Calculated properties

Within r2SCAN meta-GGA, a periodically ordered alloy containing 1 N_P per 8 P lattice sites in indium monophosphide (InP) (space group No. 216) (neutral In8P7N supercell, space group F-43m, uniaxial tension along [111], all other stress components relaxed) is found to have a deformation energy ΔE at 1% strain in tension of 0.9 meV per atom, a deformation energy ΔE at 2.5% strain in tension of 5.4 meV per atom, a deformation energy ΔE at 5% strain in tension of 21.4 meV per atom, a deformation energy ΔE at 7.5% strain in tension of 47.0 meV per atom, a deformation energy ΔE at 8.8% strain in tension of 62.9 meV per atom and a deformation energy ΔE at 10% strain in tension of 80.5 meV per atom.
boron nitride (BN) (space group No. 186) (wurtzite, (10-10)[-12-10] shear, all other stress components relaxed) was studied in r2SCAN meta-GGA, where its deformation energy (1.4% strain in shear) equals 1.5 meV per atom, its deformation energy (3.5% strain in shear) equals 9.4 meV per atom, its deformation energy (7% strain in shear) equals 37.4 meV per atom, its deformation energy (10.5% strain in shear) equals 83.0 meV per atom, its deformation energy (14% strain in shear) equals 144.5 meV per atom and its deformation energy (17.5% strain in shear) equals 219.6 meV per atom.
Within r2SCAN meta-GGA, a periodically ordered alloy containing 1 Pd_Cu per 16 Cu lattice sites in copper (Cu) (space group No. 225) (neutral Cu15Pd cell of space group Im-3m, uniaxial tension along [110], other stress components relaxed) is found to have a deformation energy ΔE at 1% strain in tension of 0.6 meV per atom, a deformation energy ΔE at 2.5% strain in tension of 3.1 meV per atom, a deformation energy ΔE at 5% strain in tension of 10.3 meV per atom, a deformation energy ΔE at 6.2% strain in tension of 14.6 meV per atom, a deformation energy ΔE at 7.5% strain in tension of 19.2 meV per atom and a deformation energy ΔE at 8.8% strain in tension of 23.7 meV per atom.
iridium monosilicide (IrSi) (space group No. 62) (MnP-type, b < a < c, uniaxial tension along [010], all other stress components relaxed) was studied in r2SCAN meta-GGA (remark: past the first instability in r2SCAN), where its deformation energy ΔE at 30% strain in tension equals 290.0 meV per atom.
Within r2SCAN meta-GGA, cuprous iodide (CuI) (space group No. 216) ([100] tensile deformation with full transverse and shear relaxation) (remark: past the first instability in r2SCAN) is found to have a deformation energy ΔE at 60% strain in tension of 752.8 meV per atom, a deformation energy ΔE at 62.5% strain in tension of 803.2 meV per atom, a deformation energy ΔE at 65% strain in tension of 853.8 meV per atom, a deformation energy ΔE at 67.5% strain in tension of 904.4 meV per atom and a deformation energy ΔE at 70% strain in tension of 954.6 meV per atom.
tungsten(IV) sulfide (WS2) (space group No. 194) (2H, (10-10)[-12-10] shear, all other stress components relaxed) was studied in r²SCAN+rVV10 (remark: past the first instability in r2SCAN+rVV10), where its deformation energy (14% strain in shear) equals 99.6 meV per atom, its deformation energy (17.5% strain in shear) equals 147.9 meV per atom, its deformation energy (21% strain in shear) equals 200.1 meV per atom, its deformation energy (24.5% strain in shear) equals 252.9 meV per atom and its deformation energy (28% strain in shear) equals 303.5 meV per atom.
Within r2SCAN meta-GGA, carborundum (SiC) (space group No. 216) (compressive loading in the [110] direction, uniaxial stress state) (remark: past the first instability in r2SCAN) is found to have an elastic strain energy per atom under a compressive strain of 14% of 411.9 meV per atom, an elastic strain energy per atom under a compressive strain of 16% of 557.9 meV per atom, an elastic strain energy per atom under a compressive strain of 18% of 727.9 meV per atom, an elastic strain energy per atom under a compressive strain of 20% of 916.8 meV per atom, an elastic strain energy per atom under a compressive strain of 20.8% of 998.9 meV per atom and an elastic strain energy per atom under a compressive strain of 22% of 1112.6 meV per atom.
calcia (CaO) (space group No. 225) ([111] tensile deformation with full transverse and shear relaxation) was studied in r2SCAN meta-GGA (remark: past the first instability in r2SCAN), where its deformation energy ΔE at 50% strain in tension equals 1672.7 meV per atom.